Q: What does TM give for iron monosilicide [P6/mmm]?
A: The N(E) within ~0.2 eV of EF is 0.612 states/eV per atom, the spin polarization around the Fermi energy is -54.13 % and the largest on-site spin moment is 1.274 μB.

Task: estimate the r2SCAN result for SnGeSe3 [P-31m].
Answer: N(E) within ~0.2 eV of EF 0.401 states/eV per atom

Q: What does rev-vdW-DF2 give for MoTaS₄ (molybdenum tantalum sulfide) [P6̄m2] (cell parameters taken from MoReS₄)?
A: The N(E) within ~0.2 eV of EF is 0.403 states/eV per atom.

Q: What does HSE06 give for GdNi₂P₂ (gadolinium nickel phosphide) [I4/mmm] (uniaxially strained by +1.6% along [100])?
A: The N(E) within ~0.2 eV of EF is 0.224 states/eV per atom, the spin polarization around the Fermi energy is 4.40 % and the largest on-site spin moment is 6.888 μB.